DFT results

- α-quartz SiO2 (P3221, #154), bismuth-for-silicon substitution, net spin 1 μB at charge 0 and 0 μB at charge -1: HISS (remark: this method missed its lab check) transition level above valence band (0/-1) 3.86 eV, transition level below conduction band (0/-1) 5.11 eV
- ordered Hf0.5Zr0.5O2 (P-1, #2), sulfur-for-oxygen substitution, an ordered alloy, on the 2i site with 1 Hf + 2 Zr + 1 O neighbours at a mean 2.20 Å: r2SCAN with HSE06 band edges (remark: the host's gap may be too narrow; the carriers probably lie mostly on the host's atoms) transition level above valence band (+2/0) 1.98 eV, transition level below conduction band (+2/0) 3.40 eV